Calculations on an ordered monolayer of the sulfonic acid C8H18O3S (R-SO3H → RSO3* + ½ H2, R = octyl) on unmodified aluminum (111) (4.15 molecules/nm², 2 per cell) with BEEF-vdW on rev-vdW-DF2 geometries (remark: not checked against measurements) yield a work function of the uncoated surface of 4.27 eV.